Simulation summary

Task: estimate the LDA on rescaled PBEsol geometries result for the densely packed B-step with triangular microfacets on the N termination of the (111) surface of TiN (space group Fm-3m) ((332) vicinal model, 13.8 Å terrace width, non-reconstructed one-layer step, energetically preferred edge termination in PBEsol halfway between the chemical potential limits, 3-coordinate N as its lowest-coordinated atom, nitrogen deficiency of 0.67 atoms per edge repeat referenced to crystal and terraces) (remark: the same calculation in r2SCAN+rVV10 missed its lab check; the unreconstructed terrace may be unstable against steps).
Answer: formation energy per step period at the center of the chemical potential range bounded by the pure elements -756 meV, E_step per unit length (μ midway between the pure-element limits) -255.8 meV/Å, step energy per repeat unit under Ti-rich conditions (Δμ_Ti = 0 relative to elemental Ti) -2209 meV and step energy per repeat unit under N-rich conditions (Δμ_N = 0 relative to elemental N) 696 meV

Task: estimate the RPBE on rescaled PBEsol geometries result for the close-packed B-type step (triangular microfacet) on the (111) surface of NiSi2 (fluorite structure, unreconstructed, terrace ending in a whole Si-Ni-Si layer, one layer high, from the vicinal (110) surface with terraces 4.4 Å wide, second lowest-energy edge termination in PBEsol at midway chemical potentials, whose least coordinated atom is Ni with 4 neighbours, with 1 fewer Si atom per period than the crystal and its terraces would have) (remark: the same calculation in r2SCAN+rVV10 missed its lab check).
Answer: formation energy per step period at the center of the chemical potential range bounded by the pure elements 956 meV, E_step per unit length (μ midway between the pure-element limits) 247.0 meV/Å, step energy per repeat unit under Ni-rich conditions (Δμ_Ni = 0 relative to elemental Ni) 722 meV and step energy per repeat unit under Si-rich conditions (Δμ_Si = 0 relative to elemental Si) 1191 meV

Task: estimate the r²SCAN+rVV10 on rescaled PBEsol geometries result for the [010]-oriented step edge on the aluminum-terminated (100) face of NiAl (space group Pm-3m) ((501) vicinal, 14.3 Å terraces, step height 1 layer, no reconstruction, 2nd-lowest-energy edge termination (PBEsol, midpoint μ), min. CN = 6 at Al, Al excess 0.5 atoms/period vs bulk + terraces) (remark: this method missed its lab check; may include a rearrangement that the flat terrace's cell can't make).
Answer: formation energy per step period at the center of the chemical potential range bounded by the pure elements 561 meV, E_step per unit length (μ midway between the pure-element limits) 196.5 meV/Å, step energy per repeat unit under Ni-rich conditions (Δμ_Ni = 0 relative to elemental Ni) 906 meV and step energy per repeat unit under Al-rich conditions (Δμ_Al = 0 relative to elemental Al) 217 meV

Q: What does RPBE on rescaled PBEsol geometries give for the surface step with line direction [010] on the (100) plane of Mo (space group Im-3m) (unreconstructed, monatomic step, from vicinal (901), terrace width 14.1 Å) (remark: the same calculation in r2SCAN+rVV10 missed its lab check; not converged with the slab's thickness or the k-mesh)?
A: The step energy per repeat unit along the edge is -8 meV and the ledge energy per unit length is -2.6 meV/Å.